Relaxed structures from a DFT study of the (32-51) twin boundary in hcp Zr

They can include metastable forms and reference structures, such as a clean host or a free molecule. Learned potentials proposed many of the starting structures, and made any amorphous part.

One form of the boundary (Zr80), relaxed in r2SCAN:
80
Lattice="7.626 0 0 -2.7306 9.6344 0 0 0 25.7223" pbc="T T T"
Zr -0.17 5.034 0.319
Zr 2.939 5.721 0.256
Zr -0.503 1.925 1.027
Zr 3.959 1.293 1.135
Zr 0.896 7.819 1.438
Zr 5.391 7.15 1.542
Zr 1.938 3.442 2.298
Zr 5.049 4.047 2.306
Zr 1.555 0.308 2.833
Zr 3.34 9.327 2.936
Zr -0.154 5.588 3.463
Zr 2.957 6.193 3.471
Zr -0.496 2.484 4.227
Zr 4 1.815 4.331
Zr 0.937 8.342 4.634
Zr 5.398 7.709 4.742
Zr 1.956 3.914 5.513
Zr 5.066 4.6 5.45
Zr 1.529 0.884 6.063
Zr 6.073 0.202 6.187
Zr -0.148 6.102 6.53
Zr 2.995 6.445 6.708
Zr -0.439 3.071 7.511
Zr 3.988 2.526 7.6
Zr 0.884 8.99 7.711
Zr -2.165 8.106 7.766
Zr 6.059 0.85 9.315
Zr 1.587 1.174 9.315
Zr 2.018 4.337 9.315
Zr 5.174 5.033 9.315
Zr 0.126 6.567 9.315
Zr 3.009 7.478 9.315
Zr -2.165 8.106 10.864
Zr 0.884 8.99 10.919
Zr 3.988 2.526 11.03
Zr -0.439 3.071 11.119
Zr 2.995 6.445 11.922
Zr -0.148 6.102 12.1
Zr 6.073 0.202 12.443
Zr 1.529 0.884 12.568
Zr 1.956 3.914 13.117
Zr 5.066 4.6 13.18
Zr 5.398 7.709 13.889
Zr 0.937 8.342 13.996
Zr 4 1.815 14.299
Zr -0.496 2.484 14.403
Zr -0.154 5.588 15.167
Zr 2.957 6.193 15.159
Zr 3.34 9.327 15.695
Zr 1.555 0.308 15.797
Zr 1.938 3.442 16.332
Zr 5.049 4.047 16.324
Zr 5.391 7.15 17.088
Zr 0.896 7.819 17.193
Zr 3.959 1.293 17.495
Zr -0.503 1.925 17.603
Zr -0.17 5.034 18.311
Zr 2.939 5.721 18.374
Zr 3.366 8.75 18.924
Zr -1.178 9.433 19.048
Zr 5.043 3.533 19.391
Zr 1.901 3.189 19.57
Zr 5.334 6.563 20.372
Zr 0.907 7.108 20.461
Zr 4.011 0.645 20.572
Zr 7.06 1.528 20.628
Zr 1.886 2.156 22.176
Zr 4.769 3.068 22.176
Zr -0.279 4.601 22.176
Zr 2.877 5.297 22.176
Zr 3.308 8.461 22.176
Zr -1.163 8.785 22.176
Zr 7.06 1.528 23.725
Zr 4.011 0.645 23.78
Zr 0.907 7.108 23.892
Zr 5.334 6.563 23.98
Zr 1.901 3.189 24.783
Zr 5.043 3.533 24.961
Zr -1.178 9.433 25.304
Zr 3.366 8.75 25.429

One form of the boundary (Zr162), relaxed in r2SCAN:
162
Lattice="15.2519 0 0 -2.7306 9.6344 0 0 0 25.931" pbc="T T T"
Zr -1.17 6.614 0.715
Zr 6.479 6.637 0.743
Zr 1.885 7.227 0.65
Zr 9.57 7.316 0.669
Zr 10.675 2.824 1.132
Zr 13.798 3.516 1.063
Zr 6.048 3.608 1.061
Zr 2.94 2.918 1.154
Zr 4.257 8.771 1.707
Zr -0.093 9.408 1.829
Zr 12.07 8.68 1.89
Zr 7.483 9.421 2.115
Zr 11.662 5.634 2.521
Zr 8.619 5.04 2.587
Zr 3.987 5.715 2.559
Zr 0.947 4.976 2.676
Zr 8.101 2.009 2.767
Zr 12.763 1.239 2.908
Zr 5.066 1.31 2.908
Zr 0.607 1.559 3.173
Zr -1.194 7.261 3.927
Zr 9.776 7.811 4.048
Zr 1.956 7.923 3.997
Zr 6.718 6.92 4.127
Zr 10.677 3.12 4.246
Zr 3.076 3.224 4.248
Zr 13.718 4.081 4.169
Zr 6.048 4.014 4.251
Zr 4.997 9.054 4.345
Zr 2.597 0.096 5.776
Zr 10.456 0.1 5.776
Zr 5.433 1.014 5.776
Zr 12.996 1.611 5.776
Zr 8.102 2.231 5.776
Zr 0.62 2.65 5.776
Zr 8.729 5.249 5.776
Zr 0.839 5.658 5.776
Zr 11.733 5.856 5.776
Zr 3.999 6.028 5.776
Zr 12.185 9.081 5.776
Zr 4.997 9.054 7.206
Zr 10.677 3.12 7.305
Zr 3.076 3.224 7.303
Zr 6.048 4.014 7.3
Zr 13.718 4.081 7.382
Zr 6.718 6.92 7.424
Zr 9.776 7.811 7.503
Zr -1.194 7.261 7.624
Zr 1.956 7.923 7.554
Zr 0.607 1.559 8.378
Zr 12.763 1.239 8.643
Zr 5.066 1.31 8.643
Zr 8.101 2.009 8.785
Zr 0.947 4.976 8.875
Zr 8.619 5.04 8.964
Zr 11.662 5.634 9.031
Zr 3.987 5.715 8.992
Zr 7.483 9.421 9.436
Zr 12.07 8.68 9.661
Zr -0.093 9.408 9.722
Zr 4.257 8.771 9.844
Zr 10.675 2.824 10.419
Zr 2.94 2.918 10.397
Zr 13.798 3.516 10.488
Zr 6.048 3.608 10.49
Zr -1.17 6.614 10.837
Zr 6.479 6.637 10.808
Zr 1.885 7.227 10.901
Zr 9.57 7.316 10.882
Zr 0.514 1.368 11.639
Zr 5.041 0.756 11.75
Zr 12.652 0.758 11.677
Zr 8.199 1.39 11.722
Zr 8.534 4.465 12.187
Zr 0.905 4.474 12.261
Zr 3.987 5.17 12.329
Zr 11.617 5.16 12.256
Zr 4.322 8.244 12.794
Zr -0.131 8.876 12.839
Zr 7.48 8.878 12.767
Zr 12.008 8.266 12.878
Zr 2.951 2.318 13.634
Zr 10.636 2.408 13.616
Zr 6.042 2.997 13.709
Zr 13.692 3.02 13.68
Zr 6.473 6.027 14.026
Zr -1.276 6.119 14.028
Zr 9.581 6.717 14.119
Zr 1.847 6.81 14.097
Zr 8.264 0.864 14.673
Zr 12.614 0.226 14.795
Zr 0.451 0.955 14.856
Zr 5.038 0.214 15.08
Zr 8.535 3.919 15.524
Zr 0.859 4.001 15.486
Zr 3.902 4.594 15.553
Zr 11.575 4.658 15.641
Zr 4.421 7.626 15.732
Zr 7.455 8.324 15.874
Zr -0.242 8.396 15.874
Zr 11.915 8.075 16.138
Zr 13.716 2.373 16.893
Zr 10.565 1.711 16.963
Zr 2.745 1.823 17.014
Zr 5.804 2.714 17.093
Zr -1.196 5.554 17.134
Zr 6.473 5.621 17.216
Zr 9.445 6.41 17.213
Zr 1.844 6.514 17.212
Zr 7.524 0.58 17.311
Zr 0.336 0.553 18.741
Zr 8.522 3.606 18.741
Zr 0.788 3.778 18.741
Zr 11.682 3.976 18.741
Zr 3.792 4.386 18.741
Zr 11.901 6.984 18.741
Zr 4.419 7.403 18.741
Zr -0.475 8.024 18.741
Zr 7.088 8.62 18.741
Zr 2.065 9.534 18.741
Zr 9.924 9.538 18.741
Zr 7.524 0.58 20.172
Zr -1.196 5.554 20.348
Zr 6.473 5.621 20.266
Zr 9.445 6.41 20.269
Zr 1.844 6.514 20.271
Zr 5.804 2.714 20.389
Zr 10.565 1.711 20.519
Zr 2.745 1.823 20.468
Zr 13.716 2.373 20.589
Zr 11.915 8.075 21.344
Zr 7.455 8.324 21.609
Zr -0.242 8.396 21.609
Zr 11.575 4.658 21.841
Zr 4.421 7.626 21.75
Zr 3.902 4.594 21.93
Zr 8.535 3.919 21.958
Zr 0.859 4.001 21.996
Zr 5.038 0.214 22.402
Zr 0.451 0.955 22.627
Zr 12.614 0.226 22.687
Zr 8.264 0.864 22.809
Zr 9.581 6.717 23.363
Zr 1.847 6.81 23.385
Zr 6.473 6.027 23.456
Zr -1.276 6.119 23.454
Zr 2.951 2.318 23.848
Zr 6.042 2.997 23.773
Zr 13.692 3.02 23.802
Zr 10.636 2.408 23.867
Zr 12.008 8.266 24.604
Zr -0.131 8.876 24.643
Zr 4.322 8.244 24.688
Zr 7.48 8.878 24.715
Zr 0.905 4.474 25.221
Zr 3.987 5.17 25.153
Zr 11.617 5.16 25.227
Zr 8.534 4.465 25.295
Zr 5.041 0.756 25.733
Zr 12.652 0.758 25.805
Zr 0.514 1.368 25.843
Zr 8.199 1.39 25.76

One form of the boundary (Zr162), relaxed in r2SCAN:
162
Lattice="10.3566 -9.6344 0 4.8953 9.6344 0 0 0 25.9745" pbc="T T T"
Zr 7.114 -1.358 0.258
Zr 10.228 -0.759 0.273
Zr 4.323 8.247 0.328
Zr 2.588 -0.738 0.374
Zr 6.692 -4.494 0.836
Zr 4.021 5.191 0.849
Zr 11.231 -5.191 0.907
Zr 8.56 4.494 0.92
Zr 10.929 -8.247 1.427
Zr 12.664 0.738 1.381
Zr 5.024 0.759 1.483
Zr 8.138 1.358 1.497
Zr 12.241 -2.389 2.185
Zr 9.159 -3.004 2.267
Zr 4.678 -2.331 2.304
Zr 6.511 6.631 2.354
Zr 8.792 -6.063 2.627
Zr 10.6 2.812 2.717
Zr 3.028 2.927 2.729
Zr 6.151 3.546 2.654
Zr 14.645 -0.871 3.29
Zr 7.17 -0.96 3.514
Zr 10.273 -0.295 3.458
Zr 2.564 -0.163 3.712
Zr 6.743 -4.007 4.09
Zr 11.279 -4.491 4.19
Zr 8.62 4.896 4.208
Zr 4.031 5.728 4.151
Zr 10.852 -7.59 4.347
Zr 12.712 1.244 4.48
Zr 5.113 1.284 4.5
Zr 8.217 1.554 4.745
Zr 9.184 -2.396 5.624
Zr 4.846 -1.786 5.565
Zr 12.348 -1.745 5.643
Zr 6.695 7.001 5.665
Zr 8.847 -5.561 5.784
Zr 3.009 3.246 5.844
Zr 10.714 3.173 5.809
Zr 6.058 4.05 5.792
Zr 4.884 9.177 5.971
Zr 10.883 -7.36 7.371
Zr 11.29 -4.171 7.371
Zr 6.854 -3.719 7.371
Zr 7.269 -0.562 7.371
Zr 2.796 0.084 7.371
Zr 10.268 0.138 7.371
Zr 12.928 1.438 7.371
Zr 5.328 1.608 7.371
Zr 8.212 2.566 7.371
Zr 8.704 5.495 7.371
Zr 4.024 5.991 7.371
Zr 4.884 9.177 8.771
Zr 3.009 3.246 8.899
Zr 10.714 3.173 8.934
Zr 8.847 -5.561 8.959
Zr 6.058 4.05 8.951
Zr 9.184 -2.396 9.119
Zr 12.348 -1.745 9.1
Zr 6.695 7.001 9.077
Zr 4.846 -1.786 9.177
Zr 8.217 1.554 9.998
Zr 5.113 1.284 10.243
Zr 12.712 1.244 10.262
Zr 10.852 -7.59 10.396
Zr 8.62 4.896 10.535
Zr 11.279 -4.491 10.553
Zr 4.031 5.728 10.592
Zr 6.743 -4.007 10.653
Zr 2.564 -0.163 11.031
Zr 7.17 -0.96 11.229
Zr 10.273 -0.295 11.285
Zr 14.645 -0.871 11.452
Zr 10.6 2.812 12.026
Zr 3.028 2.927 12.014
Zr 8.792 -6.063 12.116
Zr 6.151 3.546 12.089
Zr 4.678 -2.331 12.439
Zr 6.511 6.631 12.388
Zr 9.159 -3.004 12.476
Zr 12.241 -2.389 12.558
Zr 8.138 1.358 13.245
Zr 10.929 -8.247 13.316
Zr 5.024 0.759 13.26
Zr 12.664 0.738 13.362
Zr 11.231 -5.191 13.836
Zr 8.56 4.494 13.823
Zr 6.692 -4.494 13.907
Zr 4.021 5.191 13.894
Zr 2.588 -0.738 14.368
Zr 4.323 8.247 14.415
Zr 7.114 -1.358 14.485
Zr 10.228 -0.759 14.47
Zr 3.011 2.389 15.172
Zr 8.74 -6.631 15.342
Zr 10.574 2.331 15.291
Zr 6.092 3.004 15.254
Zr 9.101 -3.546 15.641
Zr 6.46 6.063 15.614
Zr 12.224 -2.927 15.716
Zr 4.651 -2.812 15.704
Zr 0.607 0.871 16.278
Zr 4.979 0.295 16.445
Zr 8.082 0.96 16.501
Zr 12.688 0.163 16.699
Zr 11.221 -5.728 17.138
Zr 8.509 4.007 17.077
Zr 6.632 -4.896 17.195
Zr 3.973 4.491 17.177
Zr 4.4 7.59 17.334
Zr 10.139 -1.284 17.487
Zr 2.54 -1.244 17.468
Zr 7.035 -1.554 17.732
Zr 2.904 1.745 18.63
Zr 10.406 1.786 18.553
Zr 6.068 2.396 18.611
Zr 8.557 -7.001 18.653
Zr 9.194 -4.05 18.779
Zr 4.538 -3.173 18.796
Zr 12.243 -3.246 18.831
Zr 6.405 5.561 18.771
Zr 10.368 -9.177 18.959
Zr 11.228 -5.991 20.359
Zr 6.548 -5.495 20.359
Zr 7.04 -2.566 20.359
Zr 9.923 -1.608 20.359
Zr 2.324 -1.438 20.359
Zr 4.984 -0.138 20.359
Zr 12.455 -0.084 20.359
Zr 7.983 0.562 20.359
Zr 8.398 3.719 20.359
Zr 3.962 4.171 20.359
Zr 4.369 7.36 20.359
Zr 10.368 -9.177 21.759
Zr 9.194 -4.05 21.938
Zr 4.538 -3.173 21.921
Zr 12.243 -3.246 21.886
Zr 6.405 5.561 21.946
Zr 8.557 -7.001 22.065
Zr 2.904 1.745 22.087
Zr 6.068 2.396 22.106
Zr 10.406 1.786 22.165
Zr 7.035 -1.554 22.985
Zr 10.139 -1.284 23.23
Zr 2.54 -1.244 23.25
Zr 4.4 7.59 23.384
Zr 6.632 -4.896 23.522
Zr 3.973 4.491 23.54
Zr 11.221 -5.728 23.579
Zr 8.509 4.007 23.64
Zr 12.688 0.163 24.018
Zr 8.082 0.96 24.216
Zr 4.979 0.295 24.272
Zr 0.607 0.871 24.44
Zr 12.224 -2.927 25.001
Zr 4.651 -2.812 25.013
Zr 9.101 -3.546 25.076
Zr 6.46 6.063 25.103
Zr 8.74 -6.631 25.376
Zr 10.574 2.331 25.427
Zr 3.011 2.389 25.545
Zr 6.092 3.004 25.463

One form of the boundary (Zr82), relaxed in r2SCAN:
82
Lattice="7.626 0 0 -2.7306 9.6344 0 0 0 26.3253" pbc="T T T"
Zr -0.149 5.918 0.119
Zr 2.946 6.377 0.064
Zr -0.451 2.801 0.761
Zr 3.942 2.126 0.893
Zr 0.837 8.747 1.294
Zr 5.34 7.948 1.461
Zr 5.127 4.635 1.948
Zr 1.951 4.217 2.447
Zr 6.006 0.735 2.833
Zr 1.544 1.189 2.764
Zr 2.838 7.208 2.994
Zr -0.11 6.384 3.06
Zr 3.956 2.707 4.497
Zr -0.548 3.314 4.497
Zr 4.965 5.67 4.497
Zr -2.305 8.596 4.497
Zr 0.883 9.144 4.497
Zr -0.11 6.384 5.933
Zr 2.838 7.208 5.999
Zr 6.006 0.735 6.16
Zr 1.544 1.189 6.229
Zr 1.951 4.217 6.546
Zr 5.127 4.635 7.045
Zr 5.34 7.948 7.532
Zr 0.837 8.747 7.699
Zr 3.942 2.126 8.1
Zr -0.451 2.801 8.232
Zr -0.149 5.918 8.874
Zr 2.946 6.377 8.929
Zr 3.328 9.586 9.353
Zr 1.509 0.59 9.518
Zr 1.945 3.689 10.036
Zr 5.056 4.319 10.195
Zr 5.385 7.477 10.731
Zr 0.926 8.102 10.898
Zr 3.969 1.532 11.258
Zr -0.49 2.157 11.425
Zr -0.161 5.315 11.961
Zr 2.95 5.946 12.12
Zr 3.386 9.044 12.638
Zr 1.567 0.049 12.803
Zr 1.949 3.257 13.226
Zr 5.044 3.716 13.282
Zr 5.347 6.834 13.924
Zr 0.954 7.509 14.056
Zr 4.058 0.888 14.457
Zr -0.445 1.687 14.624
Zr -0.232 4.999 15.111
Zr 2.945 5.417 15.61
Zr 3.351 8.446 15.926
Zr -1.111 8.9 15.996
Zr 2.057 2.427 16.156
Zr 5.006 3.251 16.223
Zr 4.013 0.49 17.659
Zr 7.2 1.038 17.659
Zr -0.07 3.965 17.659
Zr 5.443 6.321 17.659
Zr 0.94 6.927 17.659
Zr 5.006 3.251 19.096
Zr 2.057 2.427 19.162
Zr -1.111 8.9 19.322
Zr 3.351 8.446 19.392
Zr 2.945 5.417 19.709
Zr -0.232 4.999 20.207
Zr -0.445 1.687 20.695
Zr 4.058 0.888 20.861
Zr 0.954 7.509 21.263
Zr 5.347 6.834 21.395
Zr 5.044 3.716 22.037
Zr 1.949 3.257 22.092
Zr 1.567 0.049 22.515
Zr 3.386 9.044 22.68
Zr 2.95 5.946 23.198
Zr -0.161 5.315 23.357
Zr -0.49 2.157 23.893
Zr 3.969 1.532 24.061
Zr 0.926 8.102 24.42
Zr 5.385 7.477 24.587
Zr 5.056 4.319 25.124
Zr 1.945 3.689 25.283
Zr 1.509 0.59 25.801
Zr 3.328 9.586 25.966

One form of the boundary (Zr162), relaxed in r2SCAN:
162
Lattice="10.3566 -9.6344 0 4.8953 9.6344 0 0 0 25.9955" pbc="T T T"
Zr 5.072 3.905 0.234
Zr 9.591 3.375 0.255
Zr 7.783 -5.708 0.424
Zr 1.956 3.321 0.439
Zr 1.561 0.165 0.804
Zr 9.202 0.221 0.848
Zr 6.116 -0.448 0.949
Zr 13.724 -0.413 0.958
Zr 13.336 -3.559 1.435
Zr 5.688 -3.546 1.516
Zr 7.476 5.475 1.486
Zr 10.228 -4.142 1.648
Zr 9.865 -7.265 2.232
Zr 7.145 2.343 2.175
Zr 3.987 1.689 2.294
Zr 11.624 1.718 2.387
Zr 3.671 -1.394 2.655
Zr 11.314 -1.369 2.686
Zr 8.137 -2.034 2.81
Zr 5.401 7.619 2.79
Zr 5.071 4.472 3.345
Zr 7.816 -5.137 3.547
Zr 9.605 3.815 3.5
Zr 12.3 -5.803 3.641
Zr 1.505 0.754 4.059
Zr 9.174 0.771 4.059
Zr 6.083 0.029 4.215
Zr 13.702 0.189 4.249
Zr 13.329 -3.099 4.592
Zr 7.504 6.014 4.592
Zr 10.21 -3.565 4.703
Zr 5.741 -3.281 4.785
Zr 4.011 2.22 5.401
Zr 7.265 2.926 5.376
Zr 9.888 -6.581 5.604
Zr 11.553 2.517 5.722
Zr 8.169 -1.545 5.85
Zr 3.531 -0.795 5.804
Zr 11.254 -0.668 5.794
Zr 5.414 8.006 5.953
Zr 5.14 4.663 6.494
Zr 12.361 -5.276 7.228
Zr 1.585 1.291 7.273
Zr 7.872 -4.557 7.374
Zr 13.327 -2.315 7.436
Zr 5.666 -2.127 7.4
Zr 13.698 0.785 7.39
Zr 5.991 0.894 7.372
Zr 9.182 1.179 7.402
Zr 9.643 4.313 7.389
Zr 10.438 -3.005 7.488
Zr 7.631 6.375 7.509
Zr 8.14 -1.443 8.966
Zr 3.58 -0.559 8.952
Zr 5.008 5.645 8.986
Zr 5.388 8.56 8.957
Zr 9.966 -6.536 9.128
Zr 11.214 -0.569 9.068
Zr 11.618 2.579 9.102
Zr 3.98 2.652 9.11
Zr 7.063 3.271 9.165
Zr 5.763 -3.083 10.045
Zr 10.111 -3.465 10.227
Zr 13.109 -2.681 10.365
Zr 7.561 6.266 10.414
Zr 6.014 0.356 10.524
Zr 13.651 0.472 10.642
Zr 9.102 1.024 10.647
Zr 1.567 1.027 10.747
Zr 12.321 -5.562 11.162
Zr 9.54 4.007 11.199
Zr 7.767 -4.979 11.298
Zr 5.122 4.595 11.574
Zr 8.072 -1.792 11.989
Zr 5.351 7.783 11.98
Zr 11.202 -1.109 12.144
Zr 3.643 -1.156 12.178
Zr 9.866 -6.978 12.547
Zr 3.973 1.914 12.506
Zr 11.566 1.961 12.471
Zr 7.122 2.566 12.62
Zr 10.18 -3.905 13.231
Zr 5.661 -3.375 13.253
Zr 13.296 -3.321 13.437
Zr 7.469 5.708 13.421
Zr 6.05 -0.221 13.845
Zr 13.691 -0.165 13.802
Zr 9.136 0.448 13.947
Zr 1.528 0.413 13.956
Zr 1.916 3.559 14.433
Zr 7.776 -5.475 14.484
Zr 9.564 3.546 14.514
Zr 5.024 4.142 14.646
Zr 8.107 -2.343 15.172
Zr 5.387 7.265 15.23
Zr 11.265 -1.689 15.291
Zr 3.628 -1.718 15.385
Zr 3.938 1.369 15.683
Zr 11.581 1.394 15.653
Zr 9.851 -7.619 15.788
Zr 7.115 2.034 15.807
Zr 10.18 -4.472 16.343
Zr 5.647 -3.815 16.497
Zr 7.436 5.137 16.544
Zr 2.952 5.803 16.638
Zr 6.078 -0.771 17.057
Zr 13.747 -0.754 17.057
Zr 1.55 -0.189 17.246
Zr 9.169 -0.029 17.213
Zr 7.748 -6.014 17.589
Zr 1.923 3.099 17.59
Zr 5.042 3.565 17.7
Zr 9.51 3.281 17.783
Zr 7.987 -2.926 18.373
Zr 11.241 -2.22 18.398
Zr 5.364 6.581 18.602
Zr 3.698 -2.517 18.72
Zr 3.998 0.668 18.792
Zr 11.721 0.795 18.802
Zr 7.083 1.545 18.848
Zr 9.838 -8.006 18.95
Zr 10.112 -4.663 19.492
Zr 2.891 5.276 20.226
Zr 13.667 -1.291 20.271
Zr 5.609 -4.313 20.386
Zr 6.07 -1.179 20.4
Zr 9.261 -0.894 20.37
Zr 1.554 -0.785 20.387
Zr 9.586 2.127 20.398
Zr 1.925 2.315 20.434
Zr 7.38 4.557 20.372
Zr 7.621 -6.375 20.507
Zr 4.814 3.005 20.486
Zr 11.671 0.559 21.95
Zr 9.864 -8.56 21.955
Zr 10.244 -5.645 21.984
Zr 7.112 1.443 21.964
Zr 11.272 -2.652 22.108
Zr 3.634 -2.579 22.1
Zr 4.038 0.569 22.066
Zr 5.286 6.536 22.126
Zr 8.189 -3.271 22.163
Zr 9.489 3.083 23.043
Zr 5.141 3.465 23.225
Zr 7.691 -6.266 23.411
Zr 2.143 2.681 23.362
Zr 9.238 -0.356 23.522
Zr 6.15 -1.024 23.644
Zr 1.601 -0.472 23.639
Zr 13.685 -1.027 23.745
Zr 5.712 -4.007 24.196
Zr 2.931 5.562 24.16
Zr 7.485 4.979 24.296
Zr 10.13 -4.595 24.572
Zr 9.901 -7.783 24.978
Zr 7.18 1.792 24.987
Zr 4.049 1.109 25.141
Zr 11.609 1.156 25.175
Zr 3.686 -1.961 25.468
Zr 11.279 -1.914 25.503
Zr 5.386 6.978 25.545
Zr 8.129 -2.566 25.618

One form of the boundary (Zr80), relaxed in r2SCAN:
80
Lattice="7.626 0 0 -2.7306 9.6344 0 0 0 25.7078" pbc="T T T"
Zr 5.116 6.022 0.311
Zr 0.631 6.616 0.372
Zr 1.667 2.24 1.039
Zr 4.82 2.951 0.981
Zr 3.031 8.128 1.524
Zr -1.392 8.771 1.461
Zr 2.698 5.003 2.267
Zr -0.323 4.358 2.423
Zr 3.771 0.645 2.842
Zr 6.905 1.252 2.752
Zr 5.086 6.549 3.298
Zr 0.428 7.039 3.798
Zr 4.995 3.374 4.239
Zr 1.801 2.846 4.404
Zr -1.395 9.339 4.535
Zr 2.988 8.604 4.57
Zr 2.528 5.787 5.526
Zr 7.029 1.412 5.899
Zr 3.818 0.886 6.136
Zr 5.325 6.969 6.05
Zr -0.224 4.608 6.458
Zr 4.225 3.864 6.968
Zr 0.32 7.643 7.25
Zr 3.157 8.484 7.555
Zr 1.702 2.471 7.806
Zr 6.292 2.101 8.37
Zr 2.229 5.594 8.668
Zr 5.401 6.153 8.803
Zr -1.911 9.345 8.982
Zr 3.806 0.414 9.314
Zr 4.193 3.512 10.079
Zr -0.21 4.239 10.077
Zr 0.15 7.291 10.56
Zr 3.303 7.904 10.649
Zr 6.287 1.398 11.233
Zr 1.747 1.993 11.151
Zr 2.203 5.152 11.928
Zr 5.307 5.773 12.01
Zr -1.939 8.901 12.42
Zr 1.14 9.486 12.531
Zr 4.265 3.018 13.226
Zr -0.22 3.612 13.165
Zr 0.075 6.683 13.835
Zr 3.228 7.394 13.892
Zr 6.287 0.863 14.315
Zr 1.864 1.506 14.378
Zr 2.197 4.631 15.121
Zr 5.218 5.276 15.277
Zr -2.009 8.382 15.606
Zr 1.124 8.99 15.696
Zr -0.19 3.086 16.152
Zr 4.468 2.595 16.652
Zr -0.1 6.26 17.093
Zr 3.095 6.788 17.258
Zr 6.291 0.296 17.389
Zr 1.907 1.03 17.424
Zr 2.367 3.848 18.38
Zr -2.133 8.223 18.752
Zr -0.43 2.665 18.904
Zr 1.078 8.749 18.99
Zr 5.119 5.026 19.312
Zr 0.67 5.771 19.822
Zr 4.575 1.991 20.104
Zr 1.739 1.151 20.408
Zr 3.193 7.163 20.66
Zr -1.397 7.534 21.224
Zr 2.667 4.041 21.522
Zr -0.506 3.482 21.657
Zr 6.806 0.289 21.836
Zr 1.089 9.22 22.168
Zr 5.105 5.396 22.931
Zr 0.702 6.122 22.933
Zr 4.746 2.344 23.414
Zr 1.592 1.731 23.503
Zr 3.148 7.642 24.005
Zr -1.392 8.236 24.087
Zr 2.692 4.482 24.782
Zr -0.412 3.861 24.864
Zr 6.834 0.733 25.274
Zr 3.755 0.149 25.385

The cleaved cell (Zr80, net moment 1.4 μB), relaxed in r2SCAN:
80
Lattice="7.626 0 0 -2.7306 9.6344 0 0 0 38.7223" pbc="T T F"
Zr -2.258 9.026 7.022
Zr 0.964 9.342 7.149
Zr 3.867 2.968 7.613
Zr -0.357 3.313 7.652
Zr -0.245 6.676 8.095
Zr 2.955 7.241 8.217
Zr 6.088 0.705 8.758
Zr 1.532 1.421 8.941
Zr 1.946 4.475 9.4
Zr 5.069 5.085 9.457
Zr -2.2 8.231 9.963
Zr 0.951 8.795 10.129
Zr 3.978 2.346 10.653
Zr -0.513 2.98 10.741
Zr -0.148 6.114 11.275
Zr 3.009 6.713 11.379
Zr 6.079 0.207 11.937
Zr 1.571 0.808 12.042
Zr 1.926 3.957 12.561
Zr 5.072 4.564 12.629
Zr 5.415 7.666 13.21
Zr 0.919 8.305 13.316
Zr 3.992 1.816 13.826
Zr -0.485 2.431 13.931
Zr -0.126 5.573 14.509
Zr 3 6.167 14.601
Zr 3.319 9.262 15.11
Zr 1.554 0.234 15.214
Zr 1.947 3.413 15.778
Zr 5.081 4.04 15.805
Zr 5.419 7.124 16.492
Zr 0.906 7.787 16.601
Zr 3.969 1.27 16.959
Zr -0.486 1.852 17.061
Zr -0.138 4.998 17.711
Zr 2.961 5.683 17.812
Zr 3.376 8.694 18.354
Zr -1.158 9.381 18.485
Zr 5.083 3.5 18.854
Zr 1.909 3.162 19.016
Zr 5.355 6.519 19.797
Zr 0.926 7.058 19.893
Zr 4.027 0.601 20.009
Zr 7.085 1.47 20.069
Zr 1.909 2.118 21.615
Zr 4.796 3.017 21.623
Zr -0.26 4.554 21.616
Zr 2.908 5.258 21.605
Zr 3.326 8.411 21.612
Zr -1.143 8.735 21.606
Zr 4.032 0.602 23.214
Zr 7.093 1.468 23.162
Zr 0.933 7.056 23.323
Zr 5.358 6.528 23.421
Zr 1.92 3.162 24.222
Zr 5.106 3.506 24.385
Zr -1.151 9.391 24.733
Zr 3.38 8.706 24.875
Zr 2.979 5.679 25.408
Zr -0.133 5.006 25.521
Zr -0.483 1.862 26.191
Zr 3.965 1.267 26.282
Zr 0.909 7.779 26.602
Zr 5.43 7.136 26.725
Zr 5.107 4.029 27.446
Zr 1.938 3.442 27.464
Zr 1.536 0.27 28.005
Zr 3.309 9.261 28.105
Zr 3.032 6.114 28.596
Zr -0.111 5.556 28.751
Zr -0.474 2.392 29.323
Zr 4.009 1.786 29.372
Zr 0.87 8.367 29.761
Zr 5.437 7.625 29.948
Zr 1.837 4.004 30.637
Zr 5.04 4.559 30.553
Zr 5.932 0.252 31.133
Zr 1.706 0.593 31.094
Zr 3.038 6.667 31.58
Zr -0.181 6.352 31.7
